Computed values

With r²SCAN+rVV10 with HSE06 band edges, we obtain for 3C-Ag (110) on top of orthorhombic Sb₂Se₃ (101), lattice match 4 (remark: this method failed a lab check: a barrier's change between two metals on one substrate) an electron barrier of 0.492 eV and a hole barrier of 0.848 eV.

With r²SCAN+rVV10 with HSE06 band edges, we obtain for Fddd TiSi2(001) on P63/m Ba4Ta2O9(0001) (remark: this method failed a lab check: a barrier's change between two metals on one substrate) an electron barrier of 4.65 eV and a hole barrier of 0.949 eV.